First-principles data

| crystal | space group | theory | calculated band gap [eV] |
|---|---|---|---|
| ordered Ga0.5Al0.5As | #25 | SOGGA11 | 0.92 |
| Pb2ZnO2Cl2 | #12 | DFT-HSE06 | 3.53 |